(110) face of silicon with one hydrogen atom chemisorbed on each outermost atom, band of the Si-H stretch of SiH bonded to three Si (one mode per cell) at the reacting site before the step Si-H* + HfCl4 → Si-HfCl3* + HCl, 1.3 nm² surface cell by rev-vdW-DF2 -> harmonic wavenumber 2071 cm-1
hydroxylated α-Al₂O₃(0001) with a bridging OH density of 15.3 nm⁻², gain peak (mostly the O-H stretch of hydrogen-bonded OH bonded to two Al; the lower in wavenumber of 2 such) in the infrared difference spectrum (after less before, reacting groups only, field normal to the surface, 20 cm-1 line width) of the step O-H* + Hf(MeCp)2Me(OMe) → O-Hf(MeCp)2(OMe)* + CH4, 1.4 nm² surface cell by r2SCAN+rVV10 (remark: such values missed their lab check in r2SCAN+rVV10; the product may have lower forms) -> harmonic wavenumber 3490 cm-1
Q³ α-cristobalite SiO₂(101) surface (4.9 SiOH nm⁻²), band of the bend of OH bonded to Si (mixed with the Si-O stretch of OH bonded to Si; motion of the slab's own bonds; the higher in wavenumber of 2 such; one mode per cell) at the reacting site after the step O-HfCl3* + H2O → O-HfCl2(OH)* + HCl (earlier: HfCl4 binds at O-H and loses Cl as HCl), 1.6 nm² surface cell by r2SCAN+rVV10 (remark: such values missed their lab check in r2SCAN+rVV10; the product may have lower forms) -> harmonic wavenumber 999 cm-1
β-Si₃N₄ in P6₃/m, hexagonal, complex of a vacant nitrogen site and a carbon-for-silicon substitution (VN–CSi), charge +1, Cs symmetry, local vibrational mode: the highest of 2, mainly a stretch of N-C by HSE06 at r2SCAN's lattice -> harmonic wavenumber 1321 cm-1
monoclinic HfO₂ in P2₁/c, monoclinic, complex of a lutetium-for-hafnium substitution and a carbon-for-oxygen substitution (LuHf–CO), charge +2, at a 3-fold site of O, C1 symmetry, local vibrational mode: the highest of 2, mainly a stretch of O-C by HSE06 at r2SCAN's lattice (remark: its lab check passed, but had no case like this) -> harmonic wavenumber 1126 cm-1
wurtzite GaN in P6₃mc, hexagonal, complex of the hydrogen interstitial and a germanium-for-gallium substitution (Hᵢ–Ge_Ga), charge 0, Cs symmetry, local vibrational mode: the highest of 3, mainly a stretch of Ge-H by r2SCAN meta-GGA -> harmonic wavenumber 1717 cm-1, harmonic wavenumber (D in place of the defect's H) 1230 cm-1
4H-SiC, hydrogen interstitial (Hᵢ), 4H polytype, charge +1, Cs symmetry, local vibrational mode: the 3rd highest of 3, mostly of atoms other than the defect's H, in a phonon gap by HSE06 at r2SCAN's lattice (remark: its lab check passed, but had no case like this) -> harmonic wavenumber 688 cm-1
H-covered In0.5Ga0.5P(001)-2×2, band of the bend of PH bonded to Ga, In and P (the lower in wavenumber of 2 such; one mode per cell) at the reacting site before the step PH3(g) + H* → PH2* + H2(g) (at a surface P atom; with one H on each dimer), 1.3 nm² surface cell by rev-vdW-DF2 -> harmonic wavenumber 569 cm-1
(2×1)-reconstructed Si₀.₅Ge₀.₅(100) surface with each dimer atom capped by a single H, band of the antisymmetric Hf-Cl stretch of Cl bonded to Hf (2 modes per cell) at the reacting site after the step Si-H* + HfCl4 → Si-HfCl3* + HCl, 1.2 nm² surface cell by GGA-PBEsol (remark: one random arrangement of the alloy; the product may have lower forms) -> harmonic wavenumber (intensity-weighted mean) 392 cm-1
Ge(100)-(2×1), with one OH and one H on each dimer, and every OH on the same side of the row, band of the torsion of CH3 bonded to C (mixed with the skeletal bend at N bonded to two C and Hf; 2 modes per cell) at the reacting site after the step O-H* + Hf(NEtMe)4 → O-Hf(NEtMe)3* + HNEtMe, 1.3 nm² cell by GGA-PBEsol (remark: the product may have lower forms) -> harmonic wavenumber (intensity-weighted mean) 302 cm-1
ordered Hf₀.₅Zr₀.₅O₂ in Pc, monoclinic, complex of the hydrogen interstitial and a strontium-for-hafnium substitution (Hᵢ–Sr_Hf), polar orthorhombic phase, Hf and Zr in alternate (001) planes, charge -3, C1 symmetry, local vibrational mode: the 3rd highest of 3 by PBEsol at r2SCAN's lattice -> harmonic wavenumber 1065 cm-1
(101̄0) face of AlN whose topmost Al atoms each carry one NH₂ and whose topmost N atoms each carry one H, band of the scissor of CH2 bonded to C and N (mixed with the antisymmetric deformation of CH3 bonded to C; antisymmetric deformation of CH3 bonded to N; 3 modes per cell) at the reacting site after the step N-H* + Hf(NEtMe)4 → N-Hf(NEtMe)3* + HNEtMe, 0.9 nm² surface cell by rev-vdW-DF2 (remark: the product may have lower forms) -> harmonic wavenumber (intensity-weighted mean) 1434 cm-1